First-principles data

Calculations on Zn2Ni7CoLa2 (P-6m2, #187) with DFT-PBE (remark: doubtful: it includes the strain energy of another functional's geometry) yield an alloy formation enthalpy from the P-6m2 parent compounds LaNi4Zn and LaCo4Zn of 12.44 meV per atom.